[G0W0 from r²SCAN, before the exciton] K3Ag9Sb4S12 (space group I-4): theoretical Eg (G0W0, no excitonic correction) = 2.76 eV